| Compound | Space group | Functional | Remark | Highest-frequency Γ mode without LO–TO splitting [cm^-1] |
|---|---|---|---|---|
| GaAl₃PSb₃ | Cm, #8 | PET-MAD-S 1.6 (machine-learned potential) | without LO-TO splitting | 396 |
| TiIrSi₂ | P2₁/m, #11 | PET-OMat-S (machine-learned potential) | without LO-TO splitting | 419 |
| GeBiSbTe4 | R3m | rVV10 | without LO-TO splitting | 162 |
| Zn₅Se₂Te₃ | R3m, #160 | GGA-PBE | without LO-TO splitting | 214 |
| HfTiS₄ | Pc, #7 | GGA-PBE | without LO-TO splitting | 395 |
| Sc₅InN₆ | C2/m, #12 | GGA-PBEsol | without LO-TO splitting | 582 |
| Sr₂F₃Cl | R3m, #160 | GGA-PBE | without LO-TO splitting | 313 |
| YLuV₂O₈ | I-4m2, #119 | PET-MAD-S 1.6+D3(BJ) (machine-learned potential) | without LO-TO splitting | 896 |
| TaVN | P4/nmm, #129 | PET-OMat-S (machine-learned potential) | without LO-TO splitting | 556 |
| AgCu | P3m1 | GGA-PBEsol | without LO-TO splitting | 232 |
| MgHgZn₂S₄ | P3m1, #156 | PET-OMat-S (machine-learned potential) | without LO-TO splitting | 367 |
| Li₂NbBiO₆ | R-3, #148 | GGA-PBE | without LO-TO splitting | 721 |
| Sc₂TiSiO₇ | Cm, #8 | rigid-ion Morse (force field) | without LO-TO splitting | 1002 |
| IrRhZnGe | F-43m, #216 | GGA-PBE | without LO-TO splitting | 203 |
| Ta₂WMo | Immm, #71 | SevenNet-0 (machine-learned potential) | without LO-TO splitting | 163 |
| Cd2HgSeTe2 | P3m1 | LDA | without LO-TO splitting | 174 |
| Zr4CoAu | I422 | MACE-MPA-0 (machine-learned potential) | without LO-TO splitting | 208 |
| TaNb₃Ru₄ | Cmmm, #65 | PET-MAD-S 1.6 (machine-learned potential) | without LO-TO splitting | 251 |
| FeCo₂Pt | Pmmm, #47 | MACE-MPA-0 (machine-learned potential) | without LO-TO splitting | 205 |
| TaW₂Si₆ | C2/m, #12 | GGA-PBEsol | without LO-TO splitting | 419 |
| Sn3ZnO4 | Pmm2 | MACE-MPA-0+D3(BJ) (machine-learned potential) | without LO-TO splitting | 529 |
| CoPtGeSi | P2₁, #4 | PET-OMat-S (machine-learned potential) | without LO-TO splitting | 376 |
| HfTiN₂Cl₂ | Pmm2, #25 | PBE+D3(BJ) | without LO-TO splitting | 702 |
| LiInO₂ (lithium indium oxide) | R-3m, #166 | GGA-PBEsol | without LO-TO splitting | 485 |